Computed values

MAB phase Mo2AlB2 (space group Cmmm)
functional: r²SCAN
total magnetic moment per atom: 0.00 Bohr magnetons per atom

potassium zinc arsenide K$_{4}$ZnAs$_{2}$ (space group #166)
functional: r²SCAN+rVV10
total magnetic moment per atom: 0.00 Bohr magnetons per atom